Calculated properties

* BaCu4Se3 [P4/mmm]: r2SCAN theoretical band gap 0.3 eV